Fe$_{2}$TiSi in No. 8, interstitial carbon by DFT (r2SCAN) -> binding energy (BE) of one additional C atom -1.48 eV, relaxation volume of one C interstitial 6.1 Å^3, change in total magnetic moment of the cell on adding one C atom -0.70 Bohr magnetons
Ni6Ge2Si in P-62m, interstitial C by DFT (r2SCAN) -> binding energy (BE) of one additional C atom -3.08 eV, relaxation volume of one C interstitial 9.5 Å^3, change in total magnetic moment of the cell on adding one C atom 0.00 Bohr magnetons
Ta6Ni16Ga4Ge3 in I4/mmm, interstitial C by DFT (r2SCAN) -> binding energy (BE) of one additional C atom 2.01 eV, relaxation volume of one C interstitial 1.2 Å^3, change in total magnetic moment of the cell on adding one C atom 0.00 Bohr magnetons
Er$_{20}$Ru$_{5}$RhPt$_{54}$ in No. 79, interstitial carbon by DFT (r2SCAN) (remark: 4f moments left out) -> binding energy (BE) of one additional C atom 2.42 eV, relaxation volume of one C interstitial 3.0 Å^3, change in total magnetic moment of the cell on adding one C atom 0.00 Bohr magnetons
LaNi9Ge2 in I41/amd, interstitial C by DFT (r2SCAN) -> binding energy (BE) of one additional C atom -0.13 eV, relaxation volume of one C interstitial 7.4 Å^3, change in total magnetic moment of the cell on adding one C atom 0.00 Bohr magnetons
PdPt$_{4}$ in No. 166, interstitial carbon by DFT (r2SCAN) -> binding energy (BE) of one additional C atom -0.66 eV, relaxation volume of one C interstitial 7.1 Å^3, change in total magnetic moment of the cell on adding one C atom -17.38 Bohr magnetons
Ni2ZnGe in Fm-3m, interstitial C by DFT (r2SCAN) -> binding energy (BE) of one additional C atom -2.45 eV, relaxation volume of one C interstitial 12.0 Å^3, change in total magnetic moment of the cell on adding one C atom 0.00 Bohr magnetons
Ni$_{3}$Si$_{2}$ in No. 62, interstitial carbon by DFT (r2SCAN) -> binding energy (BE) of one additional C atom -2.71 eV, relaxation volume of one C interstitial 4.8 Å^3, change in total magnetic moment of the cell on adding one C atom 0.00 Bohr magnetons